crystal	system	functional	result
baddeleyite-type hafnium(IV) oxide	Y_Hf, net charge -1 e	DFT (PBEsol)	nearest-neighbor Y–O distance 2.15 Å; Y–O stretching force constant for the nearest O atom 6.7 eV/Å²; Y–O distance to the 2nd nearest O atom 2.15 Å; Y–O stretching force constant for the 2nd nearest O atom 6.2 eV/Å²; d(Y–O) for the 3rd nearest O atom 2.22 Å; Y–O stretching force constant for the 3rd nearest O atom 4.9 eV/Å²
isolated system of one neutral iron atom and one neutral molybdenum atom	most stable electronic state found	scalar-relativistic r2SCAN	energy of the highest occupied orbital at an internuclear distance of 2 Å -3.55 eV